Task: estimate the r²SCAN result for Cs3Sc(AsO4)2 (#164).
Answer: nearest neighbours (As–O) 1.67 Å, nearest neighbours (Sc–O) 2.11 Å and nearest neighbours (Cs–O) 2.92 Å

Q: What does r²SCAN give for CmPt2 (#227)?
A: The plasma frequency is 3.04 eV, the rms Fermi velocity is 4.30 ×10⁵ m/s and the resistivity times mean free path is 24.2 ×10⁻¹⁶ Ω m².

Task: estimate the r2SCAN+rVV10 result for Cu2ZnMnTe4 (#121).
Answer: magnetic moment 0.39 μB/atom

Task: estimate the r²SCAN result for RhPtGe2 (#31).
Answer: elastic constant (C11) 239 GPa, elastic constant (C12) 129 GPa, elastic constant (C13) 123 GPa, elastic constant (C22) 328 GPa, elastic constant (C23) 122 GPa and elastic constant (C33) 246 GPa

Task: estimate the r²SCAN result for CePtSi2 (#63).
Answer: states at the Fermi level 0.68 per eV per atom

Task: estimate the r²SCAN result for β-molybdenum diboride.
Answer: permittivity at 633 nm (ε1) -0.45 and permittivity at 633 nm (ε2) 17

Task: estimate the r²SCAN result for Y3Zn9In2 (Immm).
Answer: resistivity times mean free path along worst axis 27.4 ×10⁻¹⁶ Ω m²

Task: estimate the r²SCAN result for Sr2Eu(PO4)2 (#166).
Answer: magnetic moment 0.54 μB/atom